DFT results

HSE predicts that Mg4TeS3 (space group Pm-3m, #221) has a calculated band gap of 2.67 eV. r²SCAN+U predicts that Zn5O2(AsO4)2 (space group P-1, #2) (without spin polarization) has a volume of 11.9 Å³/atom.